Crystal	Symmetry	Theory	Remark	Formation energy referenced to the C2/m phases of Mg2Nb2S7 and Cd2Nb2S7 [meV atom⁻¹]
MgCdNb2S7	No. 5	GGA-PBEsol	doubtful: the cell and its end members may not have kept one structure	3.954